When a single Mo adatom on Cu(110) under 3% of biaxial tension is calculated with r2SCAN+rVV10, the minimum adatom–Cu distance at the TS of the lowest-barrier hop is 2.47 angstrom, the hTS of the easiest hop (zero at the clean surface's outermost atom) is 1.33 angstrom, the q_Bader at the saddle point of the easiest hop is 0.40 e and the abs(ms) of the adatom from Hirshfeld partitioning, saddle point of the lowest-barrier hop is 3.72 μ_B.